Calculated properties

Compound; Symmetry; Case; Functional; Remark; Result
La2FeCoO6; R-3; -; DFT-PBEsol; -; largest on-site spin moment 3.533 μB
TlSe-type GaInSe2; I4/mcm; (1 0 0) face, 12.1 Å thick film; DFT-r2SCAN; -; "mean nearest-neighbour distance 2.540 Å; extent of the slab's atomic coordinates along the surface normal 10.68 Å; minimum nearest-neighbour distance 2.410 Å"
F7In3Se; -; O dopant on a F site (O_F) (site 1 of 3) in a sheet, 1 out of 21; SevenNet-0 (machine-learned potential); -; substitutional energy 1.13 eV
CoGaMnPt; -; (110)-oriented film, ~8 Å thick, outermost Co replaced by Ni; DFT-PBEsol; -; calculated electronic band gap 0.00 eV
Cd4Hg3S6Se; R3m; neutral Cd monovacancy (V_Cd) (site 2 of 4), 42-atom cell, chemical potentials of the pure elements; DFT-HSE06; doubtful: it includes the strain energy of another functional's geometry; energy of formation 5.12 eV
Fe2Ni2PdPt; P4/mmm; (1 1 0) face, 11.1 Å thick film; DFT-r2SCAN; -; magnetic moment 1.41 μB/atom
theta-Al2Cu; -; -; M11-L; -; N(E) within ~0.4 eV of E_F 0.318 states/eV per atom
Cu15Ni4Rh; P4/mmm; -; DFT-PBEsol; -; "N(E) within ~0.4 eV of E_F 0.752 states/eV per atom; Hill shear modulus 57.96 GPa; Young's modulus (Voigt–Reuss–Hill average) 157.5 GPa; elastic stiffness coefficient c11 221.0 GPa; elastic stiffness coefficient c12 172.0 GPa; elastic stiffness coefficient c13 166.9 GPa"
NbWS3Se; -; neutral S-on-Se antisite in a sheet, 36-atom cell; DFT-r2SCAN; -; "thickness t measured between outermost atomic centres 3.253 Å; mean radial shift ⟨Δr⟩ of the defect's first neighbours (negative if inward) -0.014 Å; largest host-atom relaxation distance 0.064 Å"
BaCuSn; P-6m2; Ag dopant on a Cu site (Ag_Cu), 1 out of 8; DFT-HSE06; -; substitutional energy -0.17 eV
HfSiTa; P4/nmm; (1 0 0) face, 7.6 Å thick film; DFT-HSE06; doubtful: it includes the strain energy of another functional's geometry; surface formation energy 2.69 J/m^2
HfNbCN; P3m1; neutral Hf vacancy (next to 6 N), 32-atom cell; DFT-r2SCAN; -; N(E) within ~0.4 eV of E_F 0.308 states/eV per atom
Y2RhNiAl; Imm2; (100) surface, 8.2 Å film; r2SCAN+rVV10; -; N(E) within ~0.2 eV of E_F 0.805 states/eV per atom
Al2LaPt3; Cmcm; (1 1 0) face, 19.0 Å thick film; r2SCAN+SOC; -; work function 3.72 eV
Ir3Rh; Pm-3m; (1 1 1) face, 13.2 Å thick film; DFT-HSE06; doubtful: it includes the strain energy of another functional's geometry; surface formation energy 2.63 J/m^2
AgAl5; P-3m1; Pb substituting for Al (site 1 of 3), 1 in 20; DFT-PBEsol; -; substitutional energy 1.45 eV
Ag2AlCuSc4; R-3m; (11-20) face, 4.7 Å thick film; HISS; -; work function 3.68 eV
AsClNbO5Rb; P4/nmm; (1 0 0) face, 13.4 Å thick film; MS0; -; conduction band minimum below the vacuum level 3.95 eV
Hf3Se8Ti; P2/m; -; rVV10; -; N(E) within ~0.4 eV of E_F 0.209 states/eV per atom
AuInTe2; P2_1; (1 0 0) face, 6.8 Å thick film; optB88-vdW; -; conduction band minimum below the vacuum level 4.53 eV
Ca2IrLaSr; P4/mmm; neutral Ca monovacancy (V_Ca) (site 2 of 2), periodic cell with 30 atoms; DFT-PBEsol; -; N(E) within ~0.4 eV of E_F 0.804 states/eV per atom
Pt3RhV2; Pmm2; (1 1 0) face, 8.7 Å thick film; HISS; doubtful: it includes the strain energy of another functional's geometry; surface formation energy 2.39 J/m^2
GaInZn; C2/m; (0 0 1) face, 6.0 Å thick film; HSE03+SOC; -; work function 4.20 eV
Na2Ga2GeS6; Fdd2; neutral Na interstitial, 44-atom cell; DFT-PBEsol; -; "total spin moment per cell 1 μB; largest on-site spin moment 0.187 μB"
ScRhCuAl; F-43m; -; DFT-HSE06; -; N(E) within ~0.4 eV of E_F 0.439 states/eV per atom
AuP5Sr8; I-4; As dopant on a P site (As_P) (site 2 of 2), 1 out of 10; r2SCAN+D4; -; substitutional energy -0.17 eV
BaSrCa2Sb2O; I4mm; (100) surface, 12.0 Å film; DFT-PBEsol; -; calculated electronic band gap 0.00 eV
Cu2NiPd; R-3m; -; DFT (LDA); -; magnetic moment 0.00 μB/atom
InPt3Rh; Cmcm; -; r2SCAN+D3(BJ)-ATM; -; V/N 15.6 Å^3/atom
HfS8TiZr2; P2; two-dimensional (2D) nanosheet, 2L; r2SCAN+D3(BJ); -; conduction band minimum below the vacuum level 5.53 eV
O4Sn3; Pbam; -; DFT-r2SCAN; -; formation energy -1.51 eV atom⁻¹
AgCrS4Ti; P2; -; r2SCAN+rVV10; -; largest on-site spin moment 2.824 μB